Simulation summary

We ran r²SCAN on the hafnium–germanium complex (Hf_Zr–Ge_Zr) in monoclinic ZrO₂ (P2₁/c) (charge 0, atom: O with 1 Ge at 1.86 Å, 1 Zr at 2.08 Å and 1 Hf at 2.17 Å, 1.9 Å from the defect) and found that its QTAIM atomic charge of O in the ground state is -1.30 e and its change in O Bader charge relative to the perfect crystal is 0.00 e.
We ran r2SCAN on r2SCAN+rVV10 geometries on a surface O atom (bonded to 2 Si, and to Mg of the adsorbate; 1.7 Å below the adsorbate-free surface's top heavy atom) beside the adsorbed product of the step O-Mg(C5H5)* + O3 → O-Mg(C5H5O3)* (earlier: MgCp2 binds at O-H and loses Cp as CpH) on hydroxylated α-cristobalite SiO₂(101) (single silanols, 4.9 OH/nm²) (coverage 0.61 per nm²) (remark: the product may have lower forms) and found that its Q_Bader of O (ground state) is -1.65 e and its net Bader charge of the core-ionized oxygen atom, core-hole charge included is -0.94 e.
When the germanium–fluorine complex (Ge_La–F_O) in hexagonal La₂O₃ (charge 0, on the O site with 4 La at 2.37 to 2.45 Å) is calculated with r²SCAN, the ⟨q_Bader⟩ over 2 O atoms at 3.9 Å from the defect centre is -1.37 e, the Bader charge of one O atom 4.0 Å from the defect center (lower value of the 2 types at that distance) is -1.44 e, the Bader charge of one O atom 4.0 Å from the defect center (higher value of the 2 types at that distance) is -1.37 e, the ⟨q_Bader⟩ over 2 La atoms at 4.2 Å from the defect centre is 2.09 e, the QTAIM charge of a single La atom 5.3 Å away from the defect centre is 2.09 e and the QTAIM charge of a single La atom 5.4 Å away from the defect centre is 2.09 e.
When the vacancy–yttrium complex (V_O–Y_Al) in α-Al₂O₃ (charge 0, atom: O with 3 Al at 1.83 to 1.93 Å and 1 Y at 2.44 Å, 2.4 Å from the defect) is calculated with r²SCAN (remark: the vacancy's electrons may be shared out unevenly), the QTAIM atomic charge of O in the ground state is -1.64 e and the change in O Bader charge relative to the perfect crystal is 0.03 e.